According to DFT (r2SCAN), BaLa3Sr4Zn2 [Amm2] has an atomic volume of 42 Å3/atom.

At the DFT (PBEsol) level, Ir4Co [I4/m] shows an atomic volume of 13 Å3/atom.

According to BEEF-vdW, Mg₆Y₆PdPtAg₂Al₂ [P6̄] has an atomic volume of 23 Å3/atom.

According to DFT (PBEsol), V₉Mo [C2/m] has an atomic volume of 13 Å3/atom.

At the DFT (r2SCAN) level, Sc₆Bi₃TeS₂ [C2/m] shows an atomic volume of 23 Å3/atom.

According to SevenNet-l3i5 (machine-learned potential), La₃CeCo₂Ni₂N₂ [Fmmm] has an atomic volume of 19 Å3/atom.

According to DFT (PBEsol), B2AlIn5Sb4As4 [Imm2] has an atomic volume of 26 Å3/atom.

At the DFT (r2SCAN) level, MnCrPt6 [P4/mmm] shows an atomic volume of 15 Å3/atom.